Computed values

formula  system  theory  remark  result
Mg-doped InSb (F-43m, 4.5×10²⁰ cm⁻³, 3.12% of In sites substituted)  periodic dopant array, charge state q = 0, cell fixed to the undoped r2SCAN+rVV10 lattice, no SOC  TASK on r2SCAN geometries  the same calculation in HSE06 missed its lab check  rise of the absorption edge (undoped host with as many holes in rigid bands) 0.407 eV; optical effective mass (undoped host with as many holes in rigid bands) 0.362 m_e; unscreened plasma energy (undoped host with as many holes in rigid bands) 1.31 eV
In_Cd-doped wurtzite CdS (P63mc, 2.78% of Cd sites, 5.5×10²⁰ cm⁻³)  periodic dopant array, charge state q = 0, cell fixed to the undoped r2SCAN+rVV10 lattice, no SOC  TASK on r2SCAN geometries  the same calculation in HSE06 missed its lab check  rise of the absorption edge (undoped host with as many electrons in rigid bands) 0.967 eV; optical effective mass (undoped host with as many electrons in rigid bands) 0.396 m_e; unscreened plasma energy (undoped host with as many electrons in rigid bands) 1.39 eV
Zn2SnO4 (P4122) with Sb replacing 25% of the Sn atoms, i.e. 3.1×10²¹ Sb atoms per cm³  periodic charge-neutral doping, pristine r2SCAN lattice constants, SOC not included  TASK on r2SCAN geometries  the same calculation in HSE06 missed its lab check  rise of the absorption edge (undoped host with as many electrons in rigid bands) 1.800 eV; optical effective mass (undoped host with as many electrons in rigid bands) 0.619 m_e; unscreened plasma energy (undoped host with as many electrons in rigid bands) 2.62 eV
GaAlAs2 (P-4m2) with Si on 12.5% of the Al sites (1.4×10²¹ cm⁻³)  ordered alloy, periodic array of neutral dopants, at the undoped r2SCAN lattice, no spin-orbit coupling  LAK on r2SCAN geometries  the same calculation in HSE06 missed its lab check  rise of the absorption edge (undoped host with as many electrons in rigid bands) 0.372 eV; optical effective mass (undoped host with as many electrons in rigid bands) 0.386 m_e; unscreened plasma energy (undoped host with as many electrons in rigid bands) 2.21 eV
Si-doped GaAlAs2 (P-4m2, 3.12% of As sites substituted, 6.8×10²⁰ cm⁻³)  ordered alloy, neutral dopants in a periodic supercell, undoped r2SCAN lattice parameters, without SOC  LAK on r2SCAN geometries  the same calculation in HSE06 missed its lab check  rise of the absorption edge 0.146 eV; optical effective mass of the holes 0.522 m_e; unscreened plasma energy 1.34 eV
wurtzite CdSe (P63mc) with Al on 1.39% of the Cd sites (2.4×10²⁰ cm⁻³)  periodic array of neutral dopants, at the undoped r2SCAN+rVV10 lattice, no spin-orbit coupling  TASK on r2SCAN geometries  the same calculation in HSE06 missed its lab check  rise of the absorption edge (undoped host with as many electrons in rigid bands) 0.776 eV; optical effective mass (undoped host with as many electrons in rigid bands) 0.275 m_e; unscreened plasma energy (undoped host with as many electrons in rigid bands) 1.11 eV
hexagonal ZnO (P63mc) with Ge substituting for 2.78% of the Zn atoms (1.2×10²¹ cm⁻³)  regular array of uncharged dopant atoms, r2SCAN-optimized cell of the undoped host, site point group 3m, spin-orbit effects omitted  HSE06 on r2SCAN geometries  this method missed its lab check; another form is close in energy, and other methods may prefer it  rise of the absorption edge (undoped host with as many electrons in rigid bands) 1.887 eV; optical effective mass (undoped host with as many electrons in rigid bands) 0.533 m_e; unscreened plasma energy (undoped host with as many electrons in rigid bands) 2.47 eV
crystalline GaSb (F-43m) containing 6.25 Sn_Ga impurities per hundred Ga sites (1.1×10²¹ cm⁻³)  periodic dopant array, charge state q = 0, cell fixed to the undoped r2SCAN+rVV10 lattice, no SOC  r2SCAN meta-GGA  the same calculation in HSE06 missed its lab check  rise of the absorption edge (undoped host with as many electrons in rigid bands) 0.712 eV; optical effective mass (undoped host with as many electrons in rigid bands) 0.204 m_e; unscreened plasma energy (undoped host with as many electrons in rigid bands) 2.72 eV
Mg-doped GaAlAs2 (P-4m2, 6.25% of Al sites substituted, 6.8×10²⁰ cm⁻³)  ordered alloy, neutral dopants in a periodic supercell, undoped r2SCAN lattice parameters, without SOC  r2SCAN meta-GGA  the same calculation in HSE06 missed its lab check  rise of the absorption edge (undoped host with as many holes in rigid bands) 0.266 eV; optical effective mass (undoped host with as many holes in rigid bands) 0.484 m_e; unscreened plasma energy (undoped host with as many holes in rigid bands) 1.40 eV
Ca-doped InSb (F-43m, 4.5×10²⁰ cm⁻³, 3.12% of In sites substituted)  periodic dopant array, charge state q = 0, cell fixed to the undoped r2SCAN+rVV10 lattice, no SOC  LAK on r2SCAN geometries  the same calculation in HSE06 missed its lab check  rise of the absorption edge (undoped host with as many holes in rigid bands) 0.399 eV; optical effective mass (undoped host with as many holes in rigid bands) 0.380 m_e; unscreened plasma energy (undoped host with as many holes in rigid bands) 1.28 eV
Sn-doped GaSb (F-43m, 2.7×10²⁰ cm⁻³, 1.56% of Ga sites substituted)  periodic dopant array, charge state q = 0, cell fixed to the undoped r2SCAN+rVV10 lattice, no SOC  LAK on r2SCAN geometries  the same calculation in HSE06 missed its lab check  rise of the absorption edge (undoped host with as many electrons in rigid bands) 0.387 eV; optical effective mass (undoped host with as many electrons in rigid bands) 0.162 m_e; unscreened plasma energy (undoped host with as many electrons in rigid bands) 1.53 eV
γ-InSe (R3m) with Cd on 3.12% of the In sites (5.3×10²⁰ cm⁻³)  bulk layered crystal, periodic array of neutral dopants, site beside 3 Se and 1 In (in its layer's lower half, along z), at the undoped r2SCAN+rVV10 lattice, site symmetry 3m, no spin-orbit coupling  TASK on r2SCAN+rVV10 geometries  the same calculation in HSE06 missed its lab check; another form is close in energy, and other methods may prefer it  rise of the absorption edge 0.559 eV; optical effective mass of the holes 0.592 m_e; unscreened plasma energy 1.11 eV
Zn2SnO4 (P4122) with Ce replacing 12.5% of the Zn atoms, i.e. 3.1×10²¹ Ce atoms per cm³  periodically repeated neutral dopants, site with 4 O neighbors, r2SCAN lattice constants of the pristine host, no SOC  TASK on r2SCAN geometries  the same calculation in HSE06 missed its lab check  rise of the absorption edge (undoped host with as many electrons in rigid bands) 1.800 eV; optical effective mass (undoped host with as many electrons in rigid bands) 0.619 m_e; unscreened plasma energy (undoped host with as many electrons in rigid bands) 2.62 eV
H-doped MgZnO2 (Pmc2₁) with 1.56% of the O sites replaced by H (6.6×10²⁰ cm⁻³)  ordered alloy, periodic array of neutral dopants, site beside 2 Mg and 2 Zn, at the undoped r2SCAN lattice, site symmetry m, no spin-orbit coupling  TASK on r2SCAN geometries  the same calculation in HSE06 missed its lab check; another form is close in energy, and other methods may prefer it  rise of the absorption edge (undoped host with as many electrons in rigid bands) 0.695 eV; optical effective mass (undoped host with as many electrons in rigid bands) 0.459 m_e; unscreened plasma energy (undoped host with as many electrons in rigid bands) 1.41 eV
γ-InSe (R3m) doped with Si on 2% of the In sites (3.4×10²⁰ cm⁻³)  bulk, supercell with neutral dopants, site next to 3 Se and 1 In in the lower (−z) half-layer, fixed undoped r2SCAN+rVV10 lattice, Wyckoff site symmetry 3m, spin-orbit coupling omitted  TASK on r2SCAN+rVV10 geometries  the same calculation in HSE06 missed its lab check; another form is close in energy, and other methods may prefer it  rise of the absorption edge (undoped host with as many electrons in rigid bands) 0.752 eV; optical effective mass (undoped host with as many electrons in rigid bands) 0.362 m_e; unscreened plasma energy (undoped host with as many electrons in rigid bands) 1.14 eV
InN (P63mc) with Si on 2.78% of the In sites (8.9×10²⁰ cm⁻³)  periodic array of neutral dopants, at the undoped r2SCAN lattice, no spin-orbit coupling  TASK on r2SCAN geometries  the same calculation in HSE06 missed its lab check  rise of the absorption edge (undoped host with as many electrons in rigid bands) 1.693 eV; optical effective mass (undoped host with as many electrons in rigid bands) 0.390 m_e; unscreened plasma energy (undoped host with as many electrons in rigid bands) 1.77 eV